Computed values

| Formula | Symmetry | System | Functional | Density of states within about 0.4 eV of the Fermi level [states/eV per atom] |
|---|---|---|---|---|
| CaPt3B | P-31m | point defect V(Ca)[0] (14-fold site), 30-atom cell | r2SCAN+SOC | 0.272 |